DFT results

1. HfZrO₄ (space group Pc, monoclinic), oxygen-site carbon, on the O site with 2 Hf + 2 Zr neighbours at a mean 2.19 Å, net spin 0 μB at charge +4 and 1 μB at charge +3, in a metastable form at charge +4: DFT-HSE06 (remark: it has rearranged away from the named sites; such barriers missed their lab check, and real ones can be far lower) Marcus capture barrier (electron capture at charge +4) 0.47 eV
2. GaN, complex of gallium-site beryllium and a vacancy on the gallium sublattice, net spin 2 μB at charge 0 and 3 μB at charge -1: DD-r²SCAN (remark: the same atoms are lower as another defect; may be a broken-symmetry spin state; the spin is unsure; the carrier changes its orbital on the way; such barriers missed their lab check, and real ones can be far lower) Marcus capture barrier (hole capture at charge -1) 0.29 eV
3. antiferrodistortive SrTiO₃, titanium-site osmium, net spin 1 μB at charge +3 and 2 μB at charge +2: DFT-HSE06 (remark: the carrier changes its orbital on the way; depends on the cell's size; may include a distortion of the host itself; such barriers missed their lab check, and real ones can be far lower) Marcus capture barrier (electron capture at charge +3) 0.63 eV, Marcus capture barrier (hole capture at charge +2) 0.01 eV
4. A-La₂O₃, lanthanum-site chromium, net spin 3 μB at charge 0 and 4 μB at charge -1: HISS (remark: one vibration describes it poorly; such barriers missed their lab check, and real ones can be far lower) Marcus capture barrier (electron capture at charge 0) 0.04 eV
5. α-quartz SiO2 (space group P3221), Ag on Si's site, net spin 1 μB at charge 0 and 0 μB at charge -1: DFT-r2SCAN (remark: a lower electronic state was found; such barriers missed their lab check, and real ones can be far lower) Marcus capture barrier (hole capture at charge -1) 0.19 eV
6. Si, complex of substitutional zinc and interstitial copper, net spin 2 μB at charge +1 and 1 μB at charge 0: DFT-r2SCAN (remark: the spin is unsure; the carrier changes its orbital on the way; one charge would lose its carrier to a band; depends on the cell's size; such barriers missed their lab check, and real ones can be far lower) Marcus capture barrier (hole capture at charge 0) 0.08 eV
7. bixbyite In₂O₃, complex of indium-site gallium and a vacancy on the indium sublattice, on the In site with 6 O neighbours at a mean 2.19 Å and the In site with 6 O neighbours at a mean 2.19 Å, net spin 0 μB at charge -1 and 1 μB at charge -2, in a metastable form at charge -1: HISS (remark: a lower electronic state was found; one charge is never the lowest (negative U); one vibration describes it poorly; the host also self-traps holes; from an extrapolated curve; such barriers missed their lab check, and real ones can be far lower) Marcus capture barrier (hole capture at charge -2) 0.10 eV
8. GaP, gallium-site nickel, net spin 3 μB at charge 0 and 2 μB at charge -1: DFT-r2SCAN (remark: such barriers missed their lab check, and real ones can be far lower) Marcus capture barrier (hole capture at charge -1) 0.15 eV
9. InGaZnO₄ (space group P2/m, monoclinic), complex of indium-site tin and a zinc antisite on the gallium site, with its cations ordered, on the In site with 6 O neighbours at a mean 2.19 Å, net spin 1 μB at charge +1 and 0 μB at charge 0: DFT-r2SCAN (remark: one charge would lose its carrier to a band; from an extrapolated curve; such barriers missed their lab check, and real ones can be far lower) Marcus capture barrier (electron capture at charge +1) 1.55 eV, classical capture barrier from the configuration-coordinate curves (hole capture at charge 0) 0.12 eV, Marcus capture barrier (hole capture at charge 0) 0.12 eV
10. rhombohedral LaAlO3 (space group R-3c), vacancy of Al, net spin 2 μB at charge +1 and 1 μB at charge 0, in a metastable form at charge 0: HISS (remark: the same atoms are lower as another defect; the carrier changes its orbital on the way; such barriers missed their lab check, and real ones can be far lower) Marcus capture barrier (electron capture at charge +1) 2.01 eV, Marcus capture barrier (hole capture at charge 0) 0.02 eV
11. β-Si₃N₄, complex of silicon-site phosphorus and a vacancy on the nitrogen sublattice, on the N site with 3 Si neighbours at a mean 1.74 Å, net spin 0 μB at charge 0 and 1 μB at charge -1: DFT-HSE06 (remark: one charge is never the lowest (negative U); such barriers missed their lab check, and real ones can be far lower) Marcus capture barrier (electron capture at charge 0) 0.05 eV, Marcus capture barrier (hole capture at charge -1) 2.47 eV
12. 4H-SiC, complex of carbon-site chlorine and silicon-site vanadium, on the quasi-cubic site of C and the quasi-cubic site of Si, net spin 2 μB at charge +2 and 3 μB at charge +1: DD-r²SCAN (remark: the spin is unsure; other motions may carry the capture; the carrier moves to other atoms on the way, and a lower barrier may exist; such barriers missed their lab check, and real ones can be far lower) Marcus capture barrier (electron capture at charge +2) 0.15 eV